Calculated properties

Q: What does ωB97X-D3(BJ) give for the reactant complex of the gas-phase ligand exchange RuF5 + Zn(C2H5)2 → Ru(C2H5)F4 + Zn(C2H5)F (quartet) (remark: spin-contaminated)?
A: The entropy relative to the separated reactants at 298 K and 1 bar is -148.2 J/(mol K), the length of the additional F-Zn bond between the two reactants is 2.14 Å, the Mayer bond order of the extra fluorine–zinc bond connecting the two reactant fragments is 0.19, the Hirshfeld group charge Q of the atoms originating from the first reactant is -0.42 e and the sum of atomic spin populations over the first reactant is 3.97.

Task: estimate the transition-state theory on optB88-vdW//r²SCAN+rVV10 result for the reaction phenol → OPh* + H* (by O-H scission, opening one of the surface's Si-O bonds) on methylated a-SiO$_{2}$ representing SiOCH, with surface densities of 2.8 nm⁻² for Si-CH$_{3}$ and 1.4 nm⁻² for OH (1.45 nm² supercell, gas pressure 10 Pa) (remark: r2SCAN+rVV10 missed its lab check on sticking probabilities; one patch of a glass that a learned potential made; the product can fall back, so it assumes a further step that takes 1 s; the slab may have a lower form).
Answer: log10 of the site-normalised net rate (s⁻¹) at 150 °C, parallel reactions not considered -4.5, log10 of the site-normalised net rate (s⁻¹) at 250 °C, parallel reactions not considered -6.2, log10 of the site-normalised net rate (s⁻¹) at 350 °C, parallel reactions not considered -7.4 and log10 of the site-normalised net rate (s⁻¹) at 450 °C, parallel reactions not considered -8.2

Task: estimate the a collision-limit estimate on r²SCAN-D4//PBE0-D3(BJ) result for the gas-phase reaction Se(NMe2)2 → Se(NMe2) + NMe2 (remark: not checked against measurements).
Answer: log10 of an upper bound on the high-pressure rate constant in s⁻¹ at 200 °C 3.4, log10 of an upper bound on the high-pressure rate constant in s⁻¹ at 300 °C 6.3 and log10 of an upper bound on the high-pressure rate constant in s⁻¹ at 400 °C 8.3

Q: What does HSE06 on r²SCAN geometries give for copper interstitial in amorphous MgSiO$_{3}$ (net charge 0, mean of per-cell minimum-energy sites) (remark: not checked against measurements; a learned potential made the glass; the glass settled further in some cells)?
A: The solution energy (atomic Cu reference) is -0.55 eV.

Q: What does B3LYP-D4/C-PCM give for the first transition state in the aqueous cleavage of the Ti-O bond of Ti(OH)3-OTi(OH)3 (a cluster model of TiO2) by H2O2 (keeping its O-O bond) (3 further explicit waters, etchant at 1 mol/L, a path on which the metal first binds the new group; at this point: Ti-O forms)?
A: The length of the Ti–O bond to the leaving group is 1.810 Å, the imag. freq. (abs. value) is 76 cm⁻¹, the d(Ti–O) of the forming bond is 3.050 Å and the angle between the forming bond and the leaving-group bond is 75 °.

Q: What does HSE06 (partly with r²SCAN force constants) + T-matrix and Boltzmann transport give for Ti replacing Sn (Ti$_{Sn}$) in tetragonal rutile SnO$_{2}$ (uncharged defects, concentration 1×10^20 cm^-3) (remark: the same calculation in r2SCAN missed its lab check)?
A: The κ$_{lat}$ perpendicular to c at room temperature is 37.3 W/m-K and the c-axis lattice thermal conductivity κ$_{L}$ at room temperature is 54.4 W/m-K.

Q: What does LDA give for Gd-doped wurtzite GaN with Gd on 8.33% of cation sites ((0001) layer biaxially strained by -1%, one quasi-random Ga$_{44}$Gd$_{4}$N$_{48}$ structure, one polar domain) (remark: not checked against measurements)?
A: The 33 component of the piezoelectric stress tensor e is 0.92 C m⁻², the 31 component of the piezoelectric stress tensor e is -0.59 C m⁻², the 15 component of the piezoelectric stress tensor e is -0.39 C m⁻² and the clamped-film piezoelectric coefficient e$_{31}$,f is -0.90 C m⁻².

Task: estimate the r²SCAN on r²SCAN+rVV10 geometries result for a C atom (in C4H8O; bonded to H, O and C, and to N of the surface) of reacted butanal (inserted into a surface Si-N bond) on amorphous Si$_{3}$N$_{4}$ surface with 4.3 NH$_{2}$ and 4.3 NH groups per nm² (coverage = 0.86/nm2) (remark: one small patch, and a learned potential made the glass; the surface is metastable, as it has a lower form; other products may be lower).
Answer: initial-state Bader charge of C (no core hole) 0.90 e, final-state partial charge on C from Bader analysis, including the charge of the core hole -0.26 e and Bader electrons gained by the adsorbate upon core-hole creation (overestimates the charge transfer) 0.73

Task: estimate the r²SCAN result for Cr on In's site in bixbyite In2O3 (Ia-3) (on the In site with 6 O neighbours at a mean 2.18 Å, net spin 2 μB at charge +1 and 3 μB at charge 0, in a metastable form at charge +1) (remark: the host also self-traps holes; such energies were too low in their lab check).
Answer: vertical absorption energy for exciting a valence band electron to the defect at charge +1 1.52 eV

Q: What does r²SCAN+rVV10//rev-vdW-DF2 give for beta-PdCl$_{2}$ (remark: not checked against measurements; counts from a falsely ferromagnetic state of an element; has imaginary modes)?
A: The formation energy from the elements is -0.71 eV/atom.
In experiments on PdCl2 (phase not stated), the formation enthalpy is -199 kJ/mol (298 K).

Task: estimate the r²SCAN+rVV10 result for BuOH adsorbed on Mo(110), with half a layer of O in threefold hollows (2×1) (molecular adsorbate, areal density 0.89 nm⁻²) (remark: not checked against measurements).
Answer: adsorption energy (negative if bound) -1.26 eV

Q: What does HSE06 on r²SCAN geometries give for an O atom (bonded to 3 In and 1 Ga; to 2 In and 1 Ga without the defect; 3.30 Å from the defect) at interstitial H (charge -1; as a hydroxyl; nearest metals In at 2.6 Å, In at 2.7 Å, In at 2.7 Å, Zn at 2.8 Å and Ga at 2.9 Å) in a-InGaZnO (In:Ga:Zn = 5:1:6) (remark: such values missed their lab check; a learned potential made the glass; metals trap two of the electrons, and in HSE06 such forms are almost never as stable as charge +1; includes a lasting rearrangement of the glass)?
A: The ¹⁷O quadrupolar coupling constant C_Q is 2.36 MHz.

Q: What does r²SCAN+rVV10 with HSE06 band edges give for an interstitial Fe atom (Fe$_{i}$) in greenockite (CdS) (remark: a lower state may be missing)?
A: The ZPL energy for hole capture by the +1 charge state is 1.32 eV, the reorganization energy for hole capture by the q = +1 defect is 0.59 eV, the avg. phonon energy (h⁺ capture at q = +1) is 25 meV, the lower-bound Huang-Rhys factor for capture of a hole by the defect with charge +1 is 23.3, the classical NMP hole-capture barrier (initial charge state +1) is 0.23 eV and the emission bandwidth at room temperature for hole capture by a center of charge +1 is 0.43 eV.

Q: What does r²SCAN on HSE06 geometries give for a vacancy on the O sublattice complexed with a vacancy on the O sublattice (V$_{O}$–V$_{O}$) in α-Al$_{2}$O$_{3}$ (R-3c) (charge -1, spin 1/2, about Ci symmetry, nucleus: Al with 5 O at 1.88 to 2.01 Å, 2.82 Å from the atom with the most spin, mean of 2 alike) (remark: the isotropic part lacks core polarization)?
A: The isotropic component of the aluminum-27 hyperfine interaction is 453 MHz and the b(²⁷Al) = (A$_{∥}$ − A$_{iso}$)/2 is 14.9 MHz.

Q: What does r²SCAN ΔSCF give for a vacancy on the O sublattice complexed with Al replacing Zr (V$_{O}$–Al$_{Zr}$) in monoclinic ZrO$_{2}$ (P2$_{1}$/c) (charge -1, on the O site with 4 Zr at 2.15 to 2.27 Å, atom: O with 1 Al at 1.99 Å and 3 Zr at 2.16 to 2.56 Å, 2.0 Å from the defect) (remark: such values missed their lab check)?
A: The oxygen 1s core-electron binding energy minus its value at the same site in the defect-free lattice is -0.53 eV, the O 1s core-level shift with respect to the site-averaged pristine bulk value is -0.30 eV, the initial-state contribution to the O 1s core-level shift relative to the same site in the perfect crystal is -0.41 eV and the core-hole screening component of the oxygen 1s XPS chemical shift vs. the same crystallographic site in the defect-free crystal is -0.12 eV.

Q: What does r²SCAN+rVV10 give for a rhombohedral HfO$_{2}$ (111) slab model (space group R3, No. 146, 2 cation layers, no substrate) (hkl for a 5.1 × 5.1 × 5.1 Å cell, adsorbate-free, P+ and P− faces assigned as cut) (remark: not checked against measurements; the film left that phase as it relaxed, and what it became depends on the search)?
A: The ⟨M–O⟩ bond length of 3-coordinated O at the negative polar (P⁻) termination is 2.20 Å, the ⟨q$_{Bader}$⟩ of O bound to 3 cations at the P− face is -1.35 e, the ⟨M–O⟩ bond length of 4-coordinated O at the negative polar (P⁻) termination is 2.16 Å and the ⟨q$_{Bader}$⟩ of O bound to 4 cations at the P− face is -1.33 e.